Calculated properties

ferroelectric orthorhombic HfO2, missing O atom neighboring a Mg-for-Hf substitution (V_O–Mg_Hf), charge +1, spin 1/2, on the O site with 3 Hf at a mean 2.10 Å, about C1 symmetry, nucleus: O with 4 Hf at 2.14 to 2.21 Å, 2.69 Å from the atom with the most spin | HSE (remark: this charge is never the stable one; the electron may be partly the host's own) | ¹⁷O principal hyperfine coupling constant (smallest in magnitude): 0.16 MHz | oxygen-17 hyperfine interaction tensor eigenvalue with the middle absolute value: 0.20 MHz | ¹⁷O HFC principal value A_ii (greatest in magnitude): -13.6 MHz | core spin-polarisation contribution to A_iso(¹⁷O): 3.55 MHz